At the r2SCAN ΔSCF on r2SCAN+rVV10 geometries level, a surface Mo atom (bonded to H and 10 Mo, and to Si of the adsorbate; level with the adsorbate-free surface's top heavy atom; one of 2 alike) beside intact adsorbed SiH2(NEt2)2 on bare Mo(110) (coverage 0.65 per nm²) (remark: its lab check passed, but had no case like this; at best metastable, as a reacted form is lower) shows a core-level Mo 3d5/2 binding energy (from the Fermi level, calibrated to one measured line) of 227.55 eV, a core-level Mo 3d5/2 binding-energy shift (relative to the substrate's own line) of -0.35 eV, an initial-state part of the Mo 3d5/2 shift (relative to the substrate's own line) of -0.31 eV and a final-state (screening) part of the Mo 3d5/2 shift (relative to the substrate's own line) of -0.04 eV.

At the HSE06 ΔSCF on r2SCAN+rVV10 geometries level, a Mo atom (bonded to O and 4 Cl, and to F of the surface) of intact adsorbed MoOCl4 on fluorinated (-111) facet of m-HfO<sub>2</sub> (θ_F = 18.3 nm⁻²) (coverage 0.76 per nm²) (remark: its lab check passed, but had no case like this; the surface is metastable, as it has a lower form; its calibration, in a metal, may not carry over; functionals disagree widely; less sure for a transition metal in a compound) shows a core-level Mo 3d5/2 binding energy (from the vacuum level of the adsorbate-free surface, calibrated to one measured line) of 239.86 eV.